Simulation summary

| Compound | System | Functional | Remark | Result |
|---|---|---|---|---|
| SiClOH* → SiOH* + Cl* on the Si-terminated Mo5Si3(110) surface | - | RPBE//rev-vdW-DF2 | not checked against measurements | reaction energy at infinite separation of the adsorbed species -0.18 eV |
| (001)-(2×1) surface of Si, clean away from the reaction site | reaction BH2* → BH* + H* (decomposition of an adsorbed fragment; the group's H moves to a surface Si atom that is three or more bonds from its site, and its B atom bonds to a surface Si atom that is two bonds from its site) at neighbouring atoms of two dimers in one row (Si-BH2 and Si-H), 2.36 nm² cell | RPBE//r2SCAN+rVV10 | not checked against measurements; a state with two lone dangling bonds may have a lower, spin-polarized form; the reference surface isn't in its lowest form; the surface rearranged as it relaxed | reaction energy -0.62 eV |
| NiAl(110), Al/Ni-terminated: cyclo[C(CH2CH3)CH2CH2CH2CH2]* → cyclo[C(CH2CH3)CH2CH2CH2CH]* + H* | - | optB88-vdW//rev-vdW-DF2 | not checked against measurements | reaction energy at infinite separation of the adsorbed species -0.34 eV |
| elementary step SiHOC(CH3)(CHC(CH3)(O))* → SiOC(CH3)(CHC(CH3)(O))* + H* over the Ir(111) slab | - | optB88-vdW//rev-vdW-DF2 | not checked against measurements | reaction energy at infinite separation of the adsorbed species 0.07 eV |
| the reaction AlH(Me-amd)* → AlH* + Me-amd* on Ni(111) | Me-amd: N,N'-dimethylacetamidinate | r2SCAN+rVV10//rev-vdW-DF2 | this method puts whole depositions too far uphill | reaction energy at infinite separation of the adsorbed species 0.17 eV |
| Al–Cl bond cleavage (Al(CH3CH(CH2)CH3)2Cl* → Al(CH3CH(CH2)CH3)2* + Cl*) on the Al/Sc termination of Al3Sc(111) | - | rev-vdW-DF2 | this method puts whole depositions too far uphill | reaction energy at infinite separation of the adsorbed species -0.08 eV |
| the reaction O2* → 2 O* on Ru(0001) precovered with 1.3 dmbd per nm² | 1.59 nm² cell, dmbd: 2,3-dimethylbutadiene | optB88-vdW//rev-vdW-DF2 | not checked against measurements; an adsorbed state may be short-lived | reaction energy at infinite separation of the adsorbed species -3.91 eV |
| amorphous Si40O70 (SiOₓ, x = 1.75) | reaction Si-Si + H2O → Si-OH + H-Si of one molecule with one Si-Si bond, lowest found in a search over such bonds | r2SCAN on r2SCAN+rVV10 geometries | the same calculation in r2SCAN+rVV10 missed its lab check on reaction energies; the glass is a bond-switching model | energy of the product minus that of the free molecule plus the empty glass -0.56 eV |
| low-cristobalite SiO2(101) carrying 4.9 single (non-geminal) silanols per nm² | reaction O-H* + Ru(EtCp)2 → O-Ru(EtCp)* + EtCpH (Ru(EtCp)2 = bis(ethylcyclopentadienyl)ruthenium) at a full inhibitor layer of (dimethylamino)trimethylsilane (bound by SiMe3(NMe2) + H* → SiC3H9* + C2H7N; 2.5 per nm²), 1.63 nm² cell | r2SCAN+rVV10 | not checked against measurements | reaction energy to the adsorbed products, relative to the separated reactants 2.36 eV; ΔE, separated reactants → separated products 2.39 eV |
| clean tungsten (110) surface | reaction Et2S → C2H5S* + C2H5* (Et2S = diethyl sulfide), 1.13 nm² cell | optB88-vdW//r2SCAN+rVV10 | not checked against measurements | reaction energy to the adsorbed products, relative to the separated reactants -3.04 eV |
| 2×1-reconstructed Si0.5Ge0.5(100) surface, one H per dimer atom | etch step (*Si)2(*SiH)GeH + F2(g) → (*Si)2GeHF + *SiHF (F2 breaking the Ge-Si dimer bond), at a site where one Ge atom starts bonded to H at 1.54, Si at 2.40, Si at 2.41, Si at 2.44 Å, 1.22 nm² cell | r2SCAN+rVV10 | not checked against measurements; one random arrangement of the alloy | ΔE_rxn (separated reactants → product) -7.08 eV; reaction energy ΔE = E(product) − E(separated reactants), most favorable site found -7.23 eV |
| the reaction Hdmap* → dmap* + H* on Ni-terminated δ-Ni2Si(100) (axes b < a < c) | Hdmap: 1-dimethylamino-2-propanol, dmap: 1-dimethylamino-2-propoxide | optB88-vdW//rev-vdW-DF2 | not checked against measurements | reaction energy at infinite separation of the adsorbed species -0.37 eV |